First-principles data

* single F atom on free-standing graphene, divacancy with 4 rim C → O substitutions: transition-state theory on HSE06-D3(BJ) on r²SCAN+rVV10 geometries (remark: not checked against measurements; the atom probably desorbs more easily than it passes; rough, by a factor of ten or more; no tunnelling) log10 of the rate of crossing the barrier through the sheet in s⁻¹ (from where it lands, 25 °C) -67.7, log10 of the rate of crossing the barrier through the sheet in s⁻¹ (from where it lands, 400 °C) -22.8
* cubic CoSi [P2_13], helium trapped by the silicon vacancy: r²SCAN+rVV10 on rescaled r²SCAN geometries (remark: not checked against measurements) log10 of the vacancies per host atom needed to trap half of the He (100 °C) -54.6, log10 of the vacancies per host atom needed to trap half of the He (400 °C) -30.1, log10 of the vacancies per host atom needed to trap half of the He (800 °C) -18.8
* otherwise clean Al0.25Ga0.75N(10-10), reaction Mg(C5H5)2(g) + NH2* → NH(MgC5H5)* + C5H6(g) (exchange with a surface group; the two bonds swap partners) at a surface Ga atom, a neighbouring N bears H, 1.29 nm² cell: RPBE//r²SCAN+rVV10 (remark: not checked against measurements; a higher saddle may lie on the way; crowded by its periodic images; one random arrangement of the alloy; the saddle covers only a later part of the step; the saddle covers only part of the step) reverse barrier (from the adsorbed products) 0.87 eV
* Si3N4 (amorphous, surface F: 4.3 nm⁻², surface NH: 4.3 nm⁻²), etch step (*N)3SiF + FNO(g) → (*N)2SiF2 + *N(NO) (FNO breaking the Si-N back bond), at the Si that starts bonded to F at 1.58, N at 1.73, N at 1.77 and N at 1.80 Å, whose 1.77 Å bond breaks, 1.16 nm² cell: HSE06-D3(BJ)//r²SCAN+rVV10 (remark: r2SCAN+rVV10 missed its lab check on barriers; a lower path may exist; its edge-sharing tetrahedra may be unusually reactive; one patch of a glass that a learned potential made; one site of one small amorphous model; the saddle may be that of another motion; the surface is metastable, as it has a lower form) activation barrier (from the adsorbed state) 0.81 eV, transition-state energy (relative to the separated reactants) 0.46 eV, reverse barrier 1.71 eV
* ZnInGaO4 [R3m], As on In's site, ordered model, charge +2, no free-carrier scattering, 1e20 defects/cm³: PBEsol (partly with r²SCAN force constants) + T-matrix and Boltzmann transport (remark: the same calculation in r2SCAN missed its lab check on dopants that give free carriers; the defect's scattering is probably a little low; the real, disordered material conducts heat much less well) mean phonon-defect scattering rate from the force-constant change alone (0.5 THz) 0.023 ns⁻¹, mean phonon-defect scattering rate from the force-constant change alone (1 THz) 0.34 ns⁻¹, mean phonon-defect scattering rate from the force-constant change alone (1.5 THz) 1.7 ns⁻¹, mean phonon-defect scattering rate from the force-constant change alone (2 THz) 6.6 ns⁻¹
* hydroxylated α-cristobalite SiO2(101) (single silanols, 4.9 OH/nm²), band of the Si-O stretch of OH bonded to Si (mixed with the motion of the slab's own bonds; the higher in wavenumber of 2 such; one mode per cell) at the reacting site before the step O-MoCl4* + H2O → O-MoCl3(OH)* + HCl (earlier: MoCl5 binds at O-H and loses Cl as HCl), 1.6 nm² cell: r²SCAN+rVV10 (remark: not checked against measurements) infrared intensity (per cell, field normal to the surface) 150 km/mol
* migration of atomic oxygen into the Rh(211) stepped surface, the most weakly bound atom of an adsorbed layer of 5.6 O atoms/nm² (4 per cell), with the others left on the surface, from its most stable site up to 2.15 Å deep to that 2.15 to 4.3 Å deep: RPBE on rescaled rev-vdW-DF2 geometries (remark: not checked against measurements) overall barrier (without zero-point energy) 1.81 eV
* amorphous In-Ga-Zn oxide (In:Ga:Zn = 2:3:1), Ga atom (bonded to 4 O; 3.39 Å from the defect) at interstitial H (charge -1; as H on metal; nearest metals Zn at 1.6 Å, Zn at 1.8 Å, In at 2.6 Å, Ga at 3.1 Å and Ga at 3.4 Å): HSE06 on r²SCAN geometries (remark: such values missed their lab check; a learned potential made the glass; usually not the lowest form at this charge; includes a lasting rearrangement of the glass) quadrupole coupling C_Q of ⁷¹Ga 16.1 MHz
* silicon (001)-2x1 passivated with chlorine except at the sites involved, reaction I* + H* → HI(g) (recombinative desorption) at the two atoms of one dimer (Si-I and Si-H), 2.36 nm² cell: r²SCAN+rVV10 (remark: the saddle may be that of another motion) zero-point correction to the activation barrier -0.07 eV
* anatase (O2Ti), aluminum-hydrogen pair (Al_Ti–H_i), charge +1, spin 1/2, about Cs symmetry, nucleus: O with 3 Ti at 1.92 to 1.99 Å, 2.73 Å from the atom with the most spin, mean of 2 alike: r²SCAN on HSE06 geometries (remark: a lower, rearranged state exists; in a test radical the isotropic part was over 25% off the all-electron value) isotropic ¹⁷O hyperfine coupling a -10.2 MHz, axial ¹⁷O hyperfine coupling b (A∥ = a + 2b) -7.53 MHz
* amorphous HfO2 on amorphous In3GaZn2O8, In atom (bonded to 5 O at 2.05 to 2.34 Å and 1 F at 2.32 Å; bonded to the added F; 3.3 Å into the amorphous In3GaZn2O8 from the interface) at an O vacancy with added F (charge +1; 2.8 Å into the amorphous In3GaZn2O8 from the interface) in a stack: PBEsol ΔSCF on HSE06 geometries (remark: atoms' shifts narrowly missed their lab check; one small model of the interface) core-level In 3d binding-energy shift (relative to the same atom without the defect) 0.36 eV, initial-state part of the In 3d shift (relative to the same atom without the defect) 0.33 eV, final-state (screening) part of the In 3d shift (relative to the same atom without the defect) 0.03 eV
* the Σ9 (221)[1-10] symmetric tilt grain boundary in fcc Ir, pulled along its normal at 0 K with the lateral lattice held, 76-site bicrystal 5.4 Å across at its narrowest with boundaries 13 Å apart, 450 eV cutoff, strain counted from the clean bicrystal's length: DFT (r2SCAN) (remark: not fully relaxed) radius of the largest void, to the nearest nucleus (at 12% strain) 3.0 Å, largest lateral slip between neighbouring atoms (at 12% strain) 1.0 Å
* SiC [F-43m], V on Si's site at the perfect screw dislocation, Burgers vector 1/2⟨110⟩, line along ⟨110⟩, core structure: glide set, reconstructed with a double period, one defect per 12.3 Å of line: HSE06 on r²SCAN geometries (remark: the same calculation in r2SCAN missed its lab check in Si) binding energy to the dislocation (positive if they attract, Fermi level at mid-gap, charge 0 at the core and +1 in the bulk) 1.10 eV, binding energy to the dislocation (positive if they attract, charge +1) 0.83 eV, binding energy to the dislocation (positive if they attract, charge 0) 1.14 eV
* ZrSiO4 [I41/amd], interstitial F: DFT (r2SCAN) (remark: the guest may have taken a host atom's site) Bader charge of the F atom (defect charge +1) -0.89 e
* amorphous In-Zn oxide (In:Zn = 1:5), O atom (neighbours Zn at 1.96 Å (which has 5 O), Zn at 2.00 Å (4 O), In at 2.10 Å (5 O), In at 2.35 Å (6 O)), defect-free, quenched sample 6, 1 eV broadening, energy scale calibrated to ZnO's measured peak: r²SCAN with a full core hole (remark: not checked against measurements; a learned potential made the glass) peak cross-section of the O K-edge absorption (1st of 3 peaks) 0.91 Mb, peak cross-section of the O K-edge absorption (2nd of 3 peaks) 0.66 Mb, peak cross-section of the O K-edge absorption (3rd of 3 peaks) 0.61 Mb
* substitutional Rh atom in the top layer of Ru(10-10): rev-vdW-DF2 height of Rh above the clean surface's top atoms 0.02 Å, displacement of Rh from the lattice site 0.02 Å, distance from Rh to the nearest Ru 2.64 Å, Bader charge of Rh -0.22 e, largest displacement of a host atom 0.02 Å
* alpha-Al2O3 [R-3c], C on Al's site next to F on O's site, charge +1, spin 1/2, about C1 symmetry, nucleus: O with 1 C at 1.40 Å and 3 Al at 1.98 to 2.19 Å, 1.4 Å from the atom with the most spin: hybrid DFT (HSE06) net p spin on the atom (in its PAW sphere) 0.039 electrons
* surface-fluorinated (-111)-oriented monoclinic HfO2 (fluorine areal density 18.3 nm⁻²), surface O atom (bonded to 3 Hf; 4.7 Å below the adsorbate-free surface's top heavy atom; one of 2 alike) beside intact adsorbed TaCl5, coverage 0.76 per nm²: r²SCAN+rVV10 (remark: the surface is metastable, as it has a lower form; partly dissociated, with a bond stretched by over 18%; a bond of the surface opens) shortest bond length O-Hf 2.05 Å, longest bond length O-Hf 2.09 Å
* amorphous 5:1:6 indium-gallium-zinc oxide, O atom (bonded to 2 In and 1 Zn; 2.62 Å from the defect) at interstitial H (charge -1; as H on metal; nearest metals Zn at 1.7 Å, In at 1.9 Å, Zn at 2.2 Å, Zn at 3.3 Å and In at 3.5 Å): DFT (r2SCAN) (remark: such values missed their lab check; a learned potential made the glass; usually not the lowest form at this charge) quadrupole coupling C_Q of ¹⁷O 4.25 MHz, field-gradient asymmetry η 0.75
* amorphous 1:3:2 indium-gallium-zinc oxide, hydroxyl's O at interstitial H (charge +1): LAK ΔSCF on r²SCAN geometries (remark: a learned potential made the glass; without the cell's charged background, about 0.2 eV higher per unit of positive charge; some sites include a lasting rearrangement of the glass) core-level O 1s binding-energy shift (relative to its element's mean in the defect-free film, mean over the 6 sites where it's bonded to 1 In and 1 Ga) 1.52 eV, core-level O 1s binding-energy shift (relative to its element's mean in the defect-free film, mean over the 4 sites where it's bonded to 1 In, 1 Ga and 1 Zn) 1.72 eV, core-level O 1s binding-energy shift (relative to its element's mean in the defect-free film, mean over the 3 sites where it's bonded to 1 In and 1 Zn) 0.99 eV, core-level O 1s binding-energy shift (relative to its element's mean in the defect-free film, mean over the 5 sites where it's bonded to 1 In and 2 Zn) 1.51 eV
* heterobilayer of SnSSe over HfSe2, stacked AbC BaC, with atomic planes S, Sn, Se from the bottom up in the upper layer, sites lettered from the bottom, anions in capitals, strained to a common lattice: rev-vdW-DF2 (remark: not checked against measurements; sensitive to the choice of valence shells) energy relative to AbC AcB stacking 8.24 meV per unit cell, interlayer spacing between the facing atomic planes 3.029 Å
* MgO, carbon-on-oxygen substitution (C_O), net spin 1 μB at charge +3 and 2 μB at charge +2, in a metastable form at charge +3: DD-r²SCAN + one-dimensional multiphonon theory with HSE06 coupling (remark: it has rearranged away from the named sites; one charge is never the lowest (negative U); one vibration describes it poorly; the repulsion is overstated; such values missed their lab check badly, and real capture can be far faster) direct multiphonon capture cross-section at 300 K (hole capture at charge +2) 3.7e-22 cm²
* the aqueous cleavage of the Si-Si bond of SiF2-Si on an edge of a ten-atom cage cut from silicon and capped with H, as on a (100) face (a cluster model of silicon) by F⁻ with NH4⁺, 3 further explicit waters, etchant at 1 mol/L, its parts already together, associative path: PBE0-D3(BJ)/SMD//B3LYP-D4 (remark: this method missed its lab check; in ωB97M-V/SMD it lies below a neighboring minimum, so is no barrier from that side) Gibbs energy of the third transition state relative to the separated reactants (Si-O forms, 25 °C) 48.7 kJ/mol
* scission by aqueous HF2⁻ of the Ta–N bond in a TaO(OH)2-NHTaO(OH)2 cluster modeling the oxidized surface of tantalum nitride, 3 further explicit waters, etchant at 1 mol/L, a path on which the metal first binds the new group: ωB97M-V/C-PCM//B3LYP-D4 (remark: this method missed its lab check; the metal has fewer neighbors than in many solids, so may react far more easily than its film; the metal may hold too few waters; ωB97M-V's barriers on metals are below measured ones; forms with a further bridge, which can be much lower, were left out) Gibbs energy barrier at 25 °C (largest rise from the reactants or any minimum reached first) 50.9 kJ/mol, log10 of the Eyring rate per bond in s⁻¹ (25 °C, 1 mol/L of etchant) 3.9
* 4H-SiC with SiO2 films on its polar faces, C dangling bond (backed by three Si) with added Cl (charge 0; 0.1 Å into the 4H-SiC from the interface at the C face (000-1) of 4H-SiC; nearest its centre are C at 0.9 Å, Cl at 0.9 Å and Si at 2.2 Å) in a stack: PBEsol on HSE06 geometries (remark: atoms' shifts narrowly missed their lab check; one small model of the interface) initial-state Si 2p binding-energy shift caused by the defect (one atom 3.8 Å from the defect's centre) 0.03 eV
* elementary step Al(CH3)3* → Al(CH3)2* + CH3* on RhAl(110) (Al/Rh termination) precovered with 7.9 CH3 per nm², 1.01 nm² cell: RPBE//rev-vdW-DF2 (remark: this method puts whole depositions too far uphill; an adsorbed state may be short-lived) reaction energy (each species adsorbed separately) 2.74 eV
* AsGa, boron-vacancy pair (B_Ga–v_As), charge 0, spin 1/2, about Cs symmetry, nucleus: Ga with 4 As at 2.45 to 2.47 Å, 3.63 Å from the atom with the most spin, mean of 3 alike: r²SCAN on HSE06 geometries (remark: this charge is never the stable one; the isotropic part lacks core polarization; in a test radical the isotropic part was over 25% off the all-electron value) isotropic ⁶⁹Ga hyperfine coupling a 328 MHz, axial ⁶⁹Ga hyperfine coupling b (A∥ = a + 2b) 8.47 MHz
* a-GaZnO (Ga:Zn = 1:1), O atom (bonded to 2 Ga and 2 Zn; 3.40 Å from the defect) at interstitial H (charge -1; as a hydroxyl; nearest metals Zn at 2.4 Å, Ga at 2.5 Å, Ga at 2.6 Å, Zn at 2.7 Å and Ga at 3.0 Å): DFT (r2SCAN) (remark: not checked against measurements; a learned potential made the glass; metals trap two of the electrons; includes a lasting rearrangement of the glass; without the cell's charged background, about 0.2 eV higher per unit of positive charge; with the core hole its sign may differ) initial-state O 1s binding-energy shift (relative to its element's mean in the defect-free film) 0.57 eV, initial-state O 1s binding-energy shift (relative to the same atom without the defect) -0.14 eV
* Si2H6* dissociation into SiH3SiH2* and H* on Si-terminated NbSi2(10-12) with 6.5 preadsorbed Br atoms per nm², 1.53 nm² cell: rev-vdW-DF2 (remark: this method missed its lab check on clean surfaces' barriers; the saddle has no imaginary mode on a rigid slab; the surface itself rearranges; DFT didn't follow the whole path; it binds differently on the clean surface) energy of the transition state less that on the clean surface, both relative to the gas 1.21 eV
* self-supporting (101)-cut sheet of tetragonal anatase (I41/amd) TiO2 made up of 6 layers of cations, 2×1 cell, bare, doped with 2 La for Ti and 1 O vacancy per 39 Å² cell, dopants in the middle layers: r²SCAN+rVV10 (remark: not checked against measurements; the k-mesh can miss a band edge) ionisation energy (face with the higher vacuum level) 7.71 eV, ionisation energy (face with the lower vacuum level) 7.15 eV, electron affinity (face with the higher vacuum level) 5.21 eV, electron affinity (face with the lower vacuum level) 4.66 eV, calculated band gap (counting any surface states) 2.49 eV
* cassiterite (O2Sn), iron-on-tin substitution (Fe_Sn), charge -1, 5 unpaired electrons, no free-carrier scattering, averaged over directions: r²SCAN + T-matrix and Boltzmann transport (remark: this method missed its lab check on dopants that give free carriers; the defect's scattering is probably a little low; leaves out scattering by the defect's spin or reorientation) lattice thermal conductivity at 300 K (1e17 defects/cm³) 47.1 W/(m K), lattice thermal conductivity at 300 K (1e18 defects/cm³) 47.1 W/(m K), lattice thermal conductivity at 300 K (1e19 defects/cm³) 46.7 W/(m K), lattice thermal conductivity at 300 K (1e20 defects/cm³) 43.3 W/(m K), lattice thermal conductivity at 300 K (1e21 defects/cm³) 28.6 W/(m K)
* amorphous 1:2:1 indium-gallium-zinc oxide, Ga atom (bonded to 4 O; 3.30 Å from the defect) at an O vacancy holding two H (charge 0; as two H on metals; the missing O was bonded to 1 In, 1 Ga and 1 Zn; nearest metals Zn at 1.8 Å, Ga at 2.1 Å, In at 2.6 Å, Ga at 3.1 Å and Ga at 3.2 Å): LAK on r²SCAN geometries (remark: such values missed their lab check; a learned potential made the glass) quadrupole coupling C_Q of ⁷¹Ga 9.4 MHz